GGA-PBEsol gives the (10-10) wurtzite aluminum monophosphide surface (P63mc, No. 186) (16.7 Å thick film) a calculated band gap of 1.72 eV. Experimentally, bulk AlP (zincblende, F-43m) has a band gap of 2.42 eV (300 K, indirect).
LDA predicts that substitutional Ti on the vanadium site (Ti_V) in orthorhombic VW (Cmmm, No. 65) (dopant: Ti, 25%) has a density of states within about 0.4 eV of the Fermi level of 1.042 states/eV per atom.
GGA-PBEsol gives the (100) surface of Zn5Se4Te (I-4m2) (8.1 Å film) a mean distance to the nearest neighbour of 2.416 Å, a distance between the film's outermost nuclei of 6.975 Å and a shortest distance between two atoms of 2.379 Å.
GGA-PBEsol gives a neutral Li interstitial in GeSi7 (C2/m) (32-atom cell, Si-rich) (remark: doubtful: it includes the strain energy of another functional's geometry) a formation energy of 0.07 eV.
MACE-MPA-0+D3(BJ) (machine-learned potential) predicts that a sheet of BiSbSTe2 (R3m) (2 layers) has a cleavage energy of 0.48 J/m2.
GGA-PBE predicts that substitutional Si on the As site (SiAs) (6-fold site) in monoclinic niobium diarsenide (C2/m, No. 12) (dopant: Si, 4.17%) has a calculated gap between filled and empty levels of 0.000 eV.
HSE06+D3(BJ)-ATM predicts that tetragonal CsErSe4 (P4/nbm, No. 125) (remark: not the ground state) has a magnetic moment of 0.50 μB/atom.
PBE+D3(BJ) gives a neutral Se interstitial in 1T-PtSe2 (P-3m1) (under +1.6% of biaxial strain in the (0001) plane, 27-atom cell) a density of states within about 0.4 eV of the Fermi level of 0.388 states/eV per atom.
r²SCAN gives a neutral O interstitial in 6H-SiC (P63mc) (48-atom cell, Si-rich) (remark: doubtful: it includes the strain energy of another functional's geometry) a formation energy of 1.10 eV.
LDA gives monoclinic VSn2S3Se3 (Cm, No. 8) (remark: doubtful) a volume of 21.9 Å³/atom.
RPBE+D3 gives the (11-20) trigonal InGaNSb surface (P3m1, No. 156) (5.8 Å thick film) an electron affinity of 4.43 eV.
PET-OMat-S (machine-learned potential) gives the (010) monoclinic NiTi surface (8.0 Å thick film) a surface energy of 2.05 J/m2.